Ta2NbW3C6 (space group Cm), neutral Ta vacancy (site 2 of 2), 24-atom cell
functional: r2SCAN
density of states within about 0.4 eV of the Fermi level: 0.430 states/eV per atom

cubic perovskite BaMoO3 (space group #221), Cs-for-Ba substitution (Cs(Ba)), substitution level 1/8
functional: r2SCAN
density of states within about 0.4 eV of the Fermi level: 0.374 states/eV per atom

WRuCu2Al6 (space group #38), neutral Ru-on-Al antisite defect (Ru(Al)) (site 1 of 6), 30-site supercell
functional: r2SCAN
density of states within about 0.4 eV of the Fermi level: 0.427 states/eV per atom

ZrRuAu2 (space group #123), neutral Zr-on-Ru antisite defect (Zr(Ru)), 32-site supercell
functional: PBEsol
remark: doubtful
density of states within about 0.4 eV of the Fermi level: 0.405 states/eV per atom

NaIrPb2O6 (space group #146), In-for-Pb substitution (In(Pb)) (site 1 of 2), substitution level 1/6
functional: r²SCAN-L
density of states within about 0.4 eV of the Fermi level: 0.445 states/eV per atom

L12 TaRh3, vanadium-for-Ta substitution, substitution level 1/8
functional: HSE06
density of states within about 0.4 eV of the Fermi level: 0.375 states/eV per atom

Pt2Ti2SiGe (space group #99)
functional: MVS
density of states within about 0.4 eV of the Fermi level: 0.449 states/eV per atom

Ti3W5 (space group #12), neutral W vacancy (V(W)) (next to 2 Ti and 6 W), 24-site supercell
functional: HSE06
density of states within about 0.4 eV of the Fermi level: 0.737 states/eV per atom